With PBEsol, we obtain for Mo2 N4 Ti1 Zr1 (space group Pmmm) an energy of formation of -1.08 eV per atom.

Calculations on NbIrTiAl (space group F-43m) with RPA@PBEsol (remark: not the ground state; doubtful: it includes the strain energy of another functional's geometry) yield an energy of formation of -0.44 eV per atom.

Calculations on Ga1 In2 Sb1 Te6 (space group Pm) with LDA yield an energy of formation of -0.21 eV per atom.

Calculations on Cd1 In1 Sr1 Zn2 (space group Imm2) with MACE-MPA-0 (machine-learned potential) yield an energy of formation of -0.24 eV per atom.

With PBEsol, we obtain for Mg3HgTe4 (space group P-43m) an energy of formation of -0.64 eV per atom.

Calculations on Al1 As2 Ga2 In1 N2 (space group Pm) with r2SCAN yield an energy of formation of -0.44 eV per atom.

With LDA, we obtain for Cd3 Hg1 Te4 (space group R3m) (remark: doubtful: it includes the strain energy of another functional's geometry) an energy of formation of -0.16 eV per atom.

With HSE06, we obtain for Au3 Cr1 (space group Pm-3m) (remark: not the ground state) an energy of formation of -0.10 eV per atom.

With RPA@r²SCAN, we obtain for C1 N2 Ta3 (space group Amm2) an energy of formation of -0.95 eV per atom.

Calculations on As1 Ga4 N1 P1 Sb1 (space group I-4) with PBEsol yield an energy of formation of -0.23 eV per atom.

With MACE-MPA-0 (machine-learned potential), we obtain for Ge2 Mo2 Si1 Ti3 W1 (space group Amm2) an energy of formation of -0.54 eV per atom.

With SCAN, we obtain for Al1 Ca1 Cu1 (space group P-6m2) (remark: doubtful: it includes the strain energy of another functional's geometry) an energy of formation of -0.22 eV per atom.

With r2SCAN, we obtain for TaIrNi (space group Imm2) an energy of formation of -0.45 eV per atom.

Calculations on CdHg2S3 (space group P3m1) with r²SCAN+D3(BJ) (remark: doubtful: it includes the strain energy of another functional's geometry) yield an energy of formation of -0.43 eV per atom.

Calculations on Al3 Pd4 (space group Immm) with r²SCAN+SOC yield an energy of formation of -0.74 eV per atom.

With PBEsol, we obtain for Au3 Ta1 Te4 (space group P-43m) an energy of formation of -0.17 eV per atom.